DFT results

| Crystal | Space group | Theory | Calculated VBM–CBM gap [eV] |
|---|---|---|---|
| Ba2In(OH)7 | C2/c, no. 15 | DFT-HSE06 | 5.43 |